DFT results

## AlN(10-10), otherwise clean, reaction OH* → O* + H* (decomposition of an adsorbed fragment; the group's H moves to a surface N atom that is three or more bonds from its site, and its O atom bonds to a surface Al atom that is two bonds from its site) at two bonded surface atoms (Al-OH and N-H), calculated in a cell of 1.23 square nanometers
HSE06-D3(BJ)//r2SCAN+rVV10 results
remark: its k-points omit Γ, so the gap may be too wide
calculated gap of the thin slab with its surface states (before the step): 4.19 eV
highest occupied level of the slab (before the step, relative to vacuum): -6.56 eV
lowest unoccupied level of the slab (before the step, relative to vacuum): -2.37 eV
calculated gap of the thin slab with its surface states (with the products adsorbed): 3.90 eV

## a-SiO2 with a free-OH surface coverage of 1.4 groups/nm², etch step (*O)2SiF2 + HF(g) + HF(g) → (*O)SiF3 + *OH + HF(g) (HF breaking the Si-O back bond, with a second HF as the proton's relay; once the site has reacted with 1 HF), Si site, starting coordination 2 F (1.58, 1.58 Å) + 2 O (1.59, 1.61 Å), rupture of the 1.59 Å bond, lateral cell area 1.45 nm²
HSE06-D3(BJ)//r2SCAN+rVV10 results
remark: one patch of a glass that a learned potential made; one site of one small amorphous model; the surface is metastable, as it has a lower form
calculated gap of the thin slab with its surface states (before the step): 7.12 eV
highest occupied level of the slab (before the step, relative to vacuum): -9.14 eV
lowest unoccupied level of the slab (before the step, relative to vacuum): -2.01 eV

## Si(100)-(2×1), with one Br on each dimer atom, etch step (*Si)2(*SiBr)SiBr + MeOH(g) → (*Si)2(*SiBr)Si(OCH3) + HBr(g) (MeOH replacing Br), 1.18 nm² cell
HSE06-D3(BJ)//r2SCAN+rVV10 results
remark: its k-points omit Γ, so the gap may be too wide
calculated gap of the thin slab with its surface states (before the step): 1.93 eV
highest occupied level of the slab (before the step, relative to vacuum): -6.26 eV
lowest unoccupied level of the slab (before the step, relative to vacuum): -4.33 eV
calculated gap of the thin slab with its surface states (after the step, with any gaseous product gone): 1.93 eV
highest occupied level of the slab (after the step, with any gaseous product gone, relative to vacuum): -6.04 eV
lowest unoccupied level of the slab (after the step, with any gaseous product gone, relative to vacuum): -4.11 eV

## bare α-Al2O3(0001), reaction Ta(NtBu)(NEt2)3 → Ta(NtBu)(NEt2)2* + NEt2* (dissociative adsorption), calculated in a cell of 1.37 square nanometers
HSE06-D3(BJ)//r2SCAN+rVV10 results
calculated gap of the thin slab with its surface states (before the step): 6.16 eV
highest occupied level of the slab (before the step, relative to vacuum): -7.43 eV
lowest unoccupied level of the slab (before the step, relative to vacuum): -1.27 eV
calculated gap of the thin slab with its surface states (at the transition state): 3.83 eV
calculated gap of the thin slab with its surface states (with the products adsorbed): 3.63 eV

## hydroxylated monoclinic HfO2(001), with 7.6 bridging OH per nm², reaction O-H* + O-BCl2* → (O)2BCl* + HCl (later ligand exchange; following O-H* + BCl3 → O-BCl2* + HCl; the grafted B is bonded to two O of the surface), calculated in a cell of 1.06 square nanometers
HSE06-D3(BJ)//r2SCAN+rVV10 results
remark: the initial surface has a lower form
calculated gap of the thin slab with its surface states (before the step): 5.45 eV
highest occupied level of the slab (before the step, relative to vacuum): -8.14 eV
lowest unoccupied level of the slab (before the step, relative to vacuum): -2.69 eV

## Ge(111) surface with each topmost Ge atom bonded to one Br atom, etch step (*Ge)3GeBr + Br2(g) → (*Ge)2GeBr2 + *GeBr (Br2 breaking the Ge-Ge back bond), computational cell spanning 1.25 nm² in the surface plane
HSE06-D3(BJ)//r2SCAN+rVV10 results
remark: its k-points omit Γ, so the gap may be too wide
calculated gap of the thin slab with its surface states (before the step): 1.68 eV
highest occupied level of the slab (before the step, relative to vacuum): -6.07 eV
lowest unoccupied level of the slab (before the step, relative to vacuum): -4.39 eV